DFT results

formula	space group	system	method	remark	result
ZnO (space group P63mc) doped with 2.6×10²¹ cm⁻³ V (6.25% of the Zn sublattice)	-	periodic dopants in the neutral charge state, lattice vectors of the r2SCAN-relaxed undoped host, spin-orbit effects omitted	DFT (r2SCAN)	not checked against measurements	mean energy of the minority-spin V d level in the conduction band (above the valence band edge) 4.64 eV; bottom of the minority-spin V d level in the conduction band (above the valence band edge) 4.09 eV; top of the minority-spin V d level in the conduction band (above the valence band edge) 5.19 eV; filling of the minority-spin V d level in the conduction band 0.0 %; share on V of the minority-spin V d level in the conduction band 72 %
Mo_Si defect near the amorphous SiO₂/1L MoS₂ interface	-	6.9 Å deep in the a-SiO₂ layer measured from interface 2, bonded to 4 O	HSE06+D3(BJ)	one site in one model; this method missed its lab check	vertical level above valence band of monolayer MoS2 (charge +1 to 0) 1.71 eV; relaxation energy after the vertical transition (charge +1 to 0) 1.18 eV; vertical level above valence band of monolayer MoS2 (charge 0 to +1) -0.11 eV; relaxation energy after the vertical transition (charge 0 to +1) 0.64 eV; mass-weighted displacement ΔQ between the charge states (+1/0) 3.0 amu^½ Å
the reaction NH3* + Cl* → NH2* + HCl* on Mo(321) precovered with 7.2 Cl per nm²	-	1.11 nm² cell	harmonic transition-state theory on RPBE//rev-vdW-DF2	the barrier may be too high, as the path starts above the reactants' lowest state; the layer rearranges into a higher form than its reference, and a lower one may exist	log10 of the forward rate constant in s⁻¹ (200 °C, per site at unit coverages) -9.3; log10 of the forward rate constant in s⁻¹ (300 °C, per site at unit coverages) -5.5; log10 of the forward rate constant in s⁻¹ (400 °C, per site at unit coverages) -2.8; log10 of the backward rate constant in s⁻¹ (300 °C, per site at unit coverages) 2.0
gas-phase dissociative ionization e⁻ + PdCp2 → PdCp + Cp⁺ + 2 e⁻	-	-	B2GP-PLYP-D3(BJ)//ωB97X-D3(BJ)	not checked against measurements; a ground state's spin is unsure; a structure keeps a stray imaginary mode	thermochemical threshold energy at 0 K 10.85 eV
unsupported 7-cation-layer slab model of the (0001) surface of α-Al₂O₃ (corundum, R-3c)	-	surface-doped with 1 Sc for Al per 78 Å² cell (outermost cation layer), 2×2, clean, cell for indices 4.8 × 4.8 × 13.0 Å	r2SCAN+rVV10	not checked against measurements	solution energy (taking up bixbyite Sc2O3 and giving off corundum) 0.438 eV per Sc; change on doping in the vacuum-level step (face near the dopants minus far face) -0.92 eV
Ag(Cl) Σ11 (113)/[1-10] symmetric tilt grain boundary, fcc Ag host with Cl at the boundary	-	1 solute atom per 0.70 nm²	RPBE	only its sign in r2SCAN was checked against measurements	Rice-Wang change in the work of separation per solute atom (negative if embrittling) (solute left where the cleavage finds it) -1.63 eV
RuAl	Pm-3m	substitutional-interstitial Cu-N pair (Cu on the Ru site), CsCl-type structure, 108-site supercell, separation 2.18 Å, 2 shared host neighbours, N with 2 Al and 3 Ru neighbours	PBEsol on rescaled r2SCAN geometries	not checked against measurements	binding energy (positive if they attract) -0.253 eV
Ge(111) with one F on each top Ge atom	-	etch step (*Ge)3GeF + NH3(g) → (*Ge)3Ge(NH2) + HF(g) (NH3 replacing F), periodic surface cell, 1.25 nm² in area	transition-state theory on ωB97M-V//r2SCAN+rVV10	r2SCAN+rVV10 missed its lab check on barriers; the products lie above the transition state; the saddle may be that of another motion	log10 of the rate of crossing the barrier in s⁻¹ (from the gas at 1 Torr, per free site, 250 °C) 3.4; log10 of the rate of crossing the barrier in s⁻¹ (from the gas at 1 Torr, per free site, 600 °C) 2.8; log10 of the rate constant of crossing the barrier in s⁻¹ (from an intermediate, 25 °C) 4.4; log10 of the rate constant of crossing the barrier in s⁻¹ (from an intermediate, 250 °C) 8.0; log10 of the rate constant of crossing the barrier in s⁻¹ (from an intermediate, 600 °C) 10.0
V_O near the Al₂SiO₅/GaN(0001) interface	-	3.0 Å into the amorphous Al2SiO5 from interface 1, the Ga face, (0001), of GaN against Al2SiO5, total charge 0, reaction: the O vacancy + H2 → 2 H on its cations	r2SCAN+rVV10	one path at one site in one model; may include a change elsewhere in the stack; not checked against measurements	energy of the initial state relative to the neutral site alone and H2 in the gas 0.30 eV; energy of the transition state relative to the neutral site alone and H2 in the gas 1.14 eV; energy of the final state relative to the neutral site alone and H2 in the gas -0.20 eV
amorphous InGaZnO_x (In/Ga/Zn molar ratio 1/3/2)	-	mean spectrum of 8 random O atoms, defect-free quenched configuration #5, spectral broadening 1 eV, measured ZnO peak used as the energy calibration standard	r2SCAN with a full core hole	not checked against measurements; a learned potential made the glass	peak cross-section of the O K-edge absorption (1st of 2 peaks) 1.08 Mb; peak cross-section of the O K-edge absorption (2nd of 2 peaks) 0.87 Mb
amorphous In-Ga-Zn oxide (In:Ga:Zn = 4:1:1)	-	O atom (bonded to 2 Ga and 1 Zn; 3.28 Å from the defect) at an O vacancy holding one H (charge -1; as H on metal; the missing O was bonded to 2 In, 1 Ga and 1 Zn; nearest metals Zn at 2.0 Å, In at 2.2 Å, In at 2.3 Å, Ga at 2.5 Å and Ga at 3.3 Å)	DFT (r2SCAN)	such values missed their lab check; a learned potential made the glass; it may ionize in a larger cell; metals trap two of the electrons, and in HSE06 such forms are almost never as stable as charge +1	quadrupole coupling C_Q of ¹⁷O 5.11 MHz; field-gradient asymmetry η 0.60
bare Cu(100) following sulfur adsorption, 11.8 × 10¹⁴ cm⁻² S added	-	periodic surface cell, 1.01 nm² in area	r2SCAN+rVV10	a rebuilt layer, which a real surface needn't reach; from a provisional projection	mean ICOHP of the intact back bonds to Cu before the modification (surface Cu bonded to 1 S of the added atoms) -0.82 eV; mean ICOHP of the intact back bonds to Cu after the modification (surface Cu bonded to 1 S of the added atoms) -0.83 eV
CH₃CH₂CHC* dissociation to CH₃CHCHC* and H* on Mo/Si-terminated t-MoSi₂(110)	-	-	harmonic transition-state theory on rev-vdW-DF2	this method missed its lab check on barriers	log10 of the forward rate constant in s⁻¹ (200 °C) 7.2; log10 of the forward rate constant in s⁻¹ (300 °C) 8.1; log10 of the forward rate constant in s⁻¹ (400 °C) 8.8; log10 of the backward rate constant in s⁻¹ (300 °C, per site at unit coverages) 7.1
m-ZrO₂	-	substitutional barium impurity at the zirconium site, charge -1, spin 1/2, about C1 symmetry, nucleus: Zr with 7 O at 1.99 to 2.36 Å, 2.29 Å from the atom with the most spin	DD-PBE0 on HSE06 geometries	this charge is never the stable one; the isotropic part lacks core polarization	axial ⁹¹Zr hyperfine coupling b (A∥ = a + 2b) -0.41 MHz
beta-Si₃N₄	-	substitutional boron impurity at the silicon site, neutral defect, S = 1/2, directionally averaged	HSE06 (partly with r2SCAN force constants) + T-matrix and Boltzmann transport	the same calculation in r2SCAN missed its lab check; leaves out scattering by the defect's spin or reorientation; this method makes the pure crystal's conductivity far too high	lattice thermal conductivity at 300 K (1e17 defects/cm³) 204 W/(m K); lattice thermal conductivity at 300 K (1e18 defects/cm³) 203 W/(m K); lattice thermal conductivity at 300 K (1e19 defects/cm³) 194 W/(m K); lattice thermal conductivity at 300 K (1e20 defects/cm³) 149 W/(m K); lattice thermal conductivity at 300 K (1e21 defects/cm³) 76.9 W/(m K)
amorphous HfO₂ with 6.7 OH/nm²	-	band of the symmetric Hf-O stretch of O bonded to two Hf (one mode per cell) at the reacting site after the step O-H* + O-HfCl3* → (O)2HfCl2* + HCl (earlier: HfCl4 binds at O-H and loses Cl as HCl), computational cell 1.2 nm² in area	r2SCAN+rVV10	not checked against measurements; one small patch, and a learned potential made the glass; the product may have lower forms	infrared intensity (per cell, field normal to the surface) 57 km/mol
hydrogenated silicon-rich silicon nitride (SRN, a-SiN:H, H atomic fraction 13%) represented by Si₅₂N₅₆H₁₆	-	reaction Si-Si + HCl → Si-Cl + H-Si of one molecule with one Si-Si bond, one representative reaction site, Si(a)–Si(b) = 2.41 Å, attacked Si(a) bonded to 1 H, 2 N, 1 Si, leaving Si(b) bonded to 3 N, 1 Si, ∠Si(a)–Si(b)–X = 107°, 110°, 111°	r2SCAN+rVV10	barely checked against measurements; the glass is a bond-switching model; other bonds change too; probably about 0.2 eV too low, to judge by coupled cluster on molecules	transition-state energy (relative to the free gas and the empty glass) 2.26 eV; activation barrier (from the molecule's lowest state beside the bond) 0.70 eV
hydrogen interstitial (H_i) in amorphous Ga-Zn oxide with Ga:Zn = 1:1	-	number of atoms: 162, sample index: 8	HSE06 (relaxed in HSE06) + transition-state theory with r2SCAN prefactors	a learned potential made the glass; the activation energy is too high, to judge by measurements	log10 of the defect's diffusivity in cm²/s (at 100 °C, Fermi level at the conduction band minimum, with trapping at charge -1) -15.6
β-phase Ga₂O₃ (010) facet with a hydroxyl layer of 5.8 terminally bound and 5.8 bridge-bonded OH per nm²	-	surface O atom (bonded to H and Ga, and to Zn of the adsorbate; 0.2 Å below the adsorbate-free surface's top heavy atom; one of 2 alike) beside the adsorbed product of the step O-H* + O-ZnEt* → (O)2Zn* + C2H6 (earlier: ZnEt2 binds at O-H and loses Et as C2H6), coverage 0.73 × 10¹⁴ cm⁻²	HSE06 ΔSCF on r2SCAN+rVV10 geometries	its lab check passed, but had no case like this; the product may have lower forms	core-level O 1s binding energy (from the vacuum level of the adsorbate-free surface, calibrated to one measured line) 537.35 eV; core-level O 1s binding-energy shift (relative to the substrate's own line) 1.60 eV
the gas-phase ligand exchange ZrHF3 + SiH4 → ZrH2F2 + SiH3F	-	-	ωB97X-D3(BJ)	-	Zr-F distance (reacting bond in the first reactant) 1.90 Å; Zr-F Mayer bond order (reacting bond in the first reactant) 0.94; Hirshfeld charge on the Zr in the first reactant 0.95 e; Si-H distance (reacting bond in the second reactant) 1.48 Å; Si-H Mayer bond order (reacting bond in the second reactant) 0.96; Hirshfeld charge on the Si in the second reactant 0.29 e
wurtzite GaN	P6₃mc	substitutional beryllium impurity at the gallium site complexed with a substitutional magnesium impurity at the gallium site, spin magnetic moments of 1 and 0 μB in charge states -1 and -2, respectively	hybrid DFT (HSE06)	the pair isn't bound at some charges; such energies were too low in their lab check	vertical emission energy if radiative (electron capture at charge -1) 1.59 eV; vertical photoionization energy (hole release from charge -1) 1.62 eV
aqueous cleavage of the Si-B bond of SiF3-BH3⁻ (a cluster model of boron-doped silicon) by water	-	model with 3 extra explicit waters, reacting associatively in pure water	PBE0-D3(BJ)/SMD//B3LYP-D4	this method missed its lab check	Gibbs energy barrier at 25 °C (largest rise from the reactants or any minimum reached first) 135.1 kJ/mol; log10 of the Eyring rate per bond in s⁻¹ (25 °C, in pure water) -10.9
O interstitial near the amorphous HfO₂/amorphous In₃GaZn₂O₈ interface	-	1.0 Å into amorphous HfO₂ from interface 1, bonded to 2 Hf + 1 O + 1 Zn at charge +2 and to 1 Hf + 1 In + 1 Zn at charge -2	HISS	one site in one model; the glass itself may hold the carrier; includes a wider rearrangement of the stack; the defect moves or rebonds away from this site; not converged with the cell's size; the same calculation in HSE06 missed its lab check	transition level above valence band of amorphous In3GaZn2O8 (+2/+1) 0.59 eV
ZrN	Fm-3m	Nb on Zr's site	optB86b-vdW on r2SCAN geometries	not checked against measurements	solution energy (against bulk Nb and bulk Zr) 1.55 eV